Task: estimate the r2SCAN result for AlB2-type CrB₂ (+1.5% shear, axes [1-100] and [11-20]).
Answer: lowest optical phonon frequency at Γ (imaginary shown as negative) 421.8 cm-1

Q: What does LDA give for BeSe in P4/nmm (-1% strain applied along the [100] axis)?
A: The lowest optical phonon frequency at Γ (imaginary shown as negative) is 131.6 cm-1.